First-principles data

compound, symmetry, system, method, remark, result
alpha-NaFeO2-type SrHfN2, R-3m, "O on N's site, in the growth that favours it most", r2SCAN with HSE06 band edges, further charges may be stable, charge-state +1 formation energy (EF at the VB maximum) -1.15 eV; charge-state 0 formation energy (EF at the VB maximum) 0.04 eV
Rh5Ir, "P4/mmm, tetragonal", -, r2SCAN, -, principal EFG component Vzz at the Ir site 1.45 ×10²¹ V/m²; ηQ(Ir) 0.00; size of the Ir NMR quadrupolar coupling CQ 28.5 MHz; maximum iridium nuclear quadrupole resonance (NQR) frequency 14.3 MHz
half-Heusler titanium cobalt antimonide, -, -, r2SCAN0, -, E_f -0.5 eV/atom
GaSnS2, "I4/mcm, tetragonal", -, r2SCAN, -, daylight transmission at 10 nm thickness 67 %